Simulation summary

splitting of a free HfHF3 molecule into neutral HfF3 and H fragments / PBE0-D3(BJ)//ωB97X-D3(BJ) (remark: not checked against measurements) / bond dissociation energy D_0 3.26 eV
cluster of 2 Cu atoms on the bare RuAl(110) surface, lowest-energy 3D or upright configuration / GGA-PBEsol / shortest Cu-Cu distance in the cluster 2.22 angstrom / nearest-neighbor distance to a surface Ru atom 2.42 angstrom / total Bader charge of the cluster -0.17 e / total Hirshfeld spin moment of the cluster 0.0 Bohr magnetons / binding energy of the cluster to the surface, relative to the free cluster in the same frozen geometry (positive if bound) 2.80 eV
interstitial F in the subsurface of Si-terminated tetragonal MoSi2(112), 1.2 × 10¹⁴ F atoms/cm², most stable position in the 2.15–4.3 Å depth range / rev-vdW-DF2 / height of the fluorine atom over the uppermost atoms of the pristine surface -5.01 angstrom / F–Si nearest-neighbour distance 1.80 angstrom / F–Mo nearest-neighbour distance 2.15 angstrom / Bader charge on F -0.92 e
amorphous HfF4, reaction Hf(NMe2)* + 3 F* → Hf vacancy + HfF3(NMe2)(g) at a top Hf atom (originally bonded to 6 F), 1.39 nm² cell / ωB97M-V//r2SCAN+rVV10 (remark: not checked against measurements; one site of one small amorphous model) / E_des of the etch product 3.38 eV
VSi2 (P6222), (11-21) surface, outer planes as cut: VSi2/Si/VSi/VSi2 at depths of 0.0/1.4/1.5/1.8 Å / rev-vdW-DF2 (remark: not checked against measurements) / workfunction 4.61 eV [expt.: VSi2 (P6222): work function = 3.2 eV (298 K)]
the reaction SiClF2* → SiClF* + F* on Ni-terminated δ-Ni2Si(100) (axes b < a < c) / harmonic transition-state theory on optB88-vdW//rev-vdW-DF2 (remark: the same calculation in rev-vdW-DF2 missed its lab check on barriers) / log10 kf(200 °C) in s⁻¹ 1.8 / log10 kf(300 °C) in s⁻¹ 3.7 / log10 kf(400 °C) in s⁻¹ 5.1 / lg(k_rev/s⁻¹) at 300 °C, site-normalised, unit coverages 10.5
the gas-phase dissociative electron attachment e⁻ + SiH2ClI → SiH2Cl + I⁻ / r2SCAN-D4//ωB97X-D3(BJ) (remark: not checked against measurements) / minimum energy thermochemically required for the reaction at 0 K 0.06 eV
amorphous Al2O3/amorphous In3GaZn2O8 heterostructure, O atom (bonded to 1 H at 0.98 Å, 1 Zn at 1.95 Å and 1 In at 2.16 Å; bonded to the added H; 4.1 Å into the amorphous In3GaZn2O8 from the interface) at an O vacancy with added 2 H (charge +2; 6.0 Å into the amorphous In3GaZn2O8 from the interface) in a stack / PBEsol ΔSCF on HSE06 geometries (remark: atoms' shifts narrowly missed their lab check; one small model of the interface; includes a wider rearrangement of the stack; the passivant doesn't stay bonded at the defect) / O 1s core-level shift with respect to the mean binding energy in the interior of a-In3GaZn2O8 without the defect 1.69 eV / ΔE_init(O 1s) relative to the mean binding energy inside defect-free a-In3GaZn2O8 1.05 eV / ΔBE(O 1s), final-state component, w.r.t. avg. BE inside defect-free a-In3GaZn2O8 0.64 eV
asymmetric 48.9° grain boundary (1 -4 0)/(-10 -2 7) (Σ51) in fluorite AuAl2 / GGA-PBEsol (remark: not checked against measurements) / γGB 1 J m⁻²
the gas-phase dissociative electron attachment e⁻ + SnMeI2 → SnI2 + CH3⁻ / CCSD(T)//ωB97X-D3(BJ) (remark: not checked against measurements) / minimum energy thermochemically required for the reaction at 0 K 1.02 eV
Ti(CH3)(ads) → Ti(CH2)(ads) + H(ads) on TiSi(210) (Si termination, b < c < a setting) / harmonic transition-state theory on RPBE//rev-vdW-DF2 / log10 kf(200 °C) in s⁻¹ 3.0 / log10 kf(300 °C) in s⁻¹ 4.8 / log10 kf(400 °C) in s⁻¹ 6.1 / lg(k_rev/s⁻¹) at 300 °C, site-normalised, unit coverages 10.0
SiClI3(ads) on Mo3Si(110) with Si termination / detailed balance with unit sticking on optB88-vdW//rev-vdW-DF2 (remark: the same calculation in rev-vdW-DF2 missed its lab check on binding energies; some starts fell apart, so it may be short-lived) / log10(k_des/s⁻¹) at 200 °C -7.8 / log10(k_des/s⁻¹) at 300 °C -3.5 / log10(k_des/s⁻¹) at 400 °C -0.5
the gas-phase dissociative ionization e⁻ + GeCl3(StBu) → GeCl3 + StBu⁺ (rearranged) + 2 e⁻ / ωB97M-V//ωB97X-D3(BJ) (remark: not checked against measurements) / minimum energy thermochemically required for the reaction at 0 K 9.38 eV
aqueous reaction Si(OCH2CH3)3-OCH2CH3 + H3O⁺ (acid hydrolysis of the Si-O bond), explicit solvation by 3 further H2O, 1 mol dm⁻³ etchant, by an associative mechanism / LC-ωPBE-D3(BJ)/SMD//B3LYP-D4 (remark: this method missed its lab check; the change with temperature is unreliable; probably too high, as the hydronium must stay beside the bond) / log10 of the reaction rate per bond in 1/s from the Eyring equation at 80 °C with 1 M etchant -1.6 / log10 of the reaction rate per bond in 1/s from the Eyring equation at 160 °C with 1 M etchant -0.7
monoclinic HfO2 (P21/c), interstitial N, net spin 0 μB at charge +3 and 1 μB at charge +2 / HISS + one-dimensional multiphonon theory with HSE06 coupling (remark: the host also self-traps holes; the repulsion is overstated; such values missed their lab check badly, and real capture can be far faster) / hole-capture cross section of the +2 charge state at room temperature, direct multiphonon process 1.4e-20 cm²
1,3-dimethylimidazol-2-ylidene adsorbed on Si0.5Ge0.5(100)-(2×1), with one H on each dimer atom, coverage 0.82 per nm², intact / RPBE-D3//r2SCAN+rVV10 (remark: not checked against measurements; one random arrangement of the alloy; at best metastable, as a reacted form is lower in r2SCAN+rVV10; a bond of the surface opens) / adsorption energy, defined as E(adsorbate/surface) − E(surface) − E(free adsorbate) -0.68 eV
the gas-phase ion-pair formation e⁻ + Ge(CH2tBu)Cl3 → GeCl3⁻ + CH2tBu⁺ (rearranged) + e⁻ / B2GP-PLYP-D3(BJ)//ωB97X-D3(BJ) (remark: not checked against measurements) / minimum energy thermochemically required for the reaction at 0 K 5.96 eV
Ga1 N1, Ir interstitial defect (Ir_i), net spin moment: 1 μB for charge +2, 0 μB for charge +1 / HSE06 hybrid DFT (remark: one charge is never the lowest (negative U); such values missed their lab check) / lattice relaxation energy in charge state +2, starting from the relaxed structure of charge state +1 0.56 eV / dimensionless Huang–Rhys coupling constant S for the defect relaxing in charge state +2 from its charge +1 geometry 13 / effective phonon energy at charge +2, +2/+1 configuration coordinate 36 meV / lattice relaxation energy in charge state +1, starting from the relaxed structure of charge state +2 0.63 eV / dimensionless Huang–Rhys coupling constant S for the defect relaxing in charge state +1 from its charge +2 geometry 13 / effective phonon energy at charge +1, +2/+1 configuration coordinate 43 meV
amorphous In-Ga-Zn-O (In:Ga:Zn = 5:1:6), 36 Zn atoms, defect-free quenched configuration #2 / r2SCAN with semicore states (remark: such values missed their lab check; a learned potential made the glass) / average magnitude of the ⁶⁷Zn quadrupole coupling constant C_Q over all Zn atoms 21.5 MHz / ⟨abs(C_Q)⟩ of ⁶⁷Zn over the 29 sites with 4 Zn–O bonds each 22.3 MHz / ⟨abs(C_Q)⟩ of ⁶⁷Zn over the 7 sites with 5 Zn–O bonds each 18.0 MHz
low-density amorphous InGaZnO4 (5.24 g/cm³), O atom (bonded to 4 In; to 2 In and 1 Ga without the defect; 2.11 Å from the defect) at an O vacancy holding one H (charge -1; as H on metal; the missing O was bonded to 2 In and 1 Ga; nearest metals In at 1.6 Å, In at 2.0 Å, In at 2.9 Å, In at 3.5 Å and Ga at 3.5 Å) / r2SCAN meta-GGA (remark: not checked against measurements; a learned potential made the glass; metals trap two of the electrons, and in HSE06 such forms are almost never as stable as charge +1; without the cell's charged background, about 0.2 eV higher per unit of positive charge; with the core hole its sign may differ) / O 1s XPS binding energy shift (initial-state approximation) referenced to the mean of all O sites in the defect-free film -0.08 eV / initial-state ΔBE(O 1s) vs. the same atom without the defect -0.15 eV
bare m-ZrO2(-111) surface, ordered monolayer of the amine C12H27N (R-NH2 → RNH2*, R = dodecyl) / rev-vdW-DF2 (remark: this kind of calculation missed its lab check) / energetically most favourable coverage on a per-molecule basis, of 2.25 and 4.51 2.25 molecules/nm²
Si-O bond breaking by H3PO4(aq) in SiO2 modeled as a Si(OSiH3)3-OH cluster, explicit solvation by 3 further H2O, 1 mol dm⁻³ etchant, by an associative mechanism / r2SCAN-D4/SMD//B3LYP-D4 (remark: this method missed its lab check) / G(reactant complex) − G(separated reactants) at 25 °C 13.7 kJ/mol / ΔG‡(TS1) vs. separated reactants (Si–O formation, 25 °C) 53.0 kJ/mol / Gibbs free energy of the first intermediate (adduct) relative to the separated reactants at 25 °C 46.5 kJ/mol / free energy of the hydrogen-transfer transition state TS2 with respect to the isolated reactants at 25 °C 60.1 kJ/mol / ΔG(IM2) relative to isolated reactants (adduct, T = 25 °C) 54.3 kJ/mol / ΔG‡ for Si-O bond cleavage via TS3 measured from the separated reactants at 25 °C 58.3 kJ/mol
gas-phase dissociation V(NEtMe)3 → V(NEtMe)2 + NEtMe / PBE0-D3(BJ)//ωB97X-D3(BJ) (remark: not checked against measurements) / bond dissociation energy D_0 3.00 eV
As1 Ga1 (F-43m), compression ∥ [110], all other σij = 0 / r2SCAN meta-GGA / frequency of the softest non-translational phonon mode in a small supercell under 10% compressive strain (negative values denote imaginary modes) 1.82 THz / frequency of the softest non-translational phonon mode in a small supercell under 14% compressive strain (negative values denote imaginary modes) 1.17 THz
Ru(0001) with a terrace F density of 8.9 per nm², etch step *RuOF2 + *F → RuOF3(g) (the Ru is an adatom, and takes F from the terrace), surface area of 1.01 nm² per cell / r2SCAN+rVV10 (remark: not checked against measurements; the open-shell product is less sure) / overall energy barrier, desorption included (largest energy rise from any state to any later state) 4.02 eV
a-InGaO (In:Ga = 2:1), In atom (bonded to 6 O at 2.00 to 2.46 Å), defect-free quenched configuration #2 / HSE06 on r2SCAN geometries (remark: such values missed their lab check, which had only other elements; a learned potential made the glass) / ¹¹⁵In C_Q -321 MHz
Al2O3 (amorphous, 7.2 surface OH per nm²), Si atom (in SiH2; bonded to 2 H, and to O and Al of the surface) of reacted SiH2 (turned into H3OSi (with OH from the slab, on Al)), coverage = 0.90/nm2 / r2SCAN+rVV10 (remark: one small patch, and a learned potential made the glass; the surface is metastable, as it has a lower form; other products may be lower) / shortest Si–H bond 1.49 angstrom / longest Si-H bond distance 1.51 angstrom / Si–O bond length to the surface 1.70 angstrom / Si–Al bond length to the surface 2.46 angstrom / height h above the top non-H atom of the adsorbate-free slab 0.0 angstrom
heavily doped SiGe (F-43m) with 3.7% substitution of Si by Ga ([Ga] = 8.7×10²⁰ cm⁻³), long-range-ordered alloy, regularly spaced neutral dopants, constrained to the pristine r2SCAN cell, no SO coupling / r2SCAN meta-GGA (remark: not checked against measurements) / carrier group velocity at the Fermi surface divided by that of the pristine host band, corrected for the array's zone folding 1 / unfolded spectral weight at the Fermi level 91 % / Ga-projected weight of the band at EF 5.4 % / projection of the pristine host band onto the atom the dopant replaces, at the Fermi surface 1.5 %
interstitial C at the (101) twin boundary in MnP-type NiSi, 0.99 solute atoms per nm² / r2SCAN meta-GGA (remark: a lower structure may exist) / smallest distance between an carbon atom and any silicon atom 1.94 angstrom / smallest distance between an carbon atom and any nickel atom 1.96 angstrom / q_Bader(C solute) -1.32 e / segregation-induced normal expansion of the grain boundary, relative to the undecorated boundary 0.02 angstrom
aqueous [TiO(C7H3NO4)(H2O)3], pentagonal bipyramidal, singlet, ligand bound by 2 carboxyl O and 1 ring N; ligand, in any protonation state: dipicolinate / ωB97M-V/SMD//B3LYP-D4 with 12 explicit outer waters / total charge on the outer waters from IAO population analysis 0.05 e
reaction Al(CH3O)* → Al* + CH3O* on Al-terminated Al3Ta(110) / RPBE//rev-vdW-DF2 (remark: this method puts whole depositions too far uphill) / reaction energy with each species adsorbed separately -0.36 eV
Cl_i defect in amorphous In-Ga oxide, cation ratio In:Ga = 1:1, EF − E_CBM = 0, Δμ = 0 with respect to ½Cl2 / HSE06 hybrid DFT (remark: a learned potential made the glass; not checked against measurements) / std. dev. of formation energy over sites, q = -1 0.43 eV